Calculations on MoReIrGe (F-43m) (lattice fixed to that of MoMnIrGe) with PBEsol yield a bulk modulus K of 375 GPa.

Calculations on TiGeO₄ (I-4) (lattice fixed to that of SiGeO₄) with MACE-MPA-0 (machine-learned potential) yield a bulk modulus K of 28 GPa.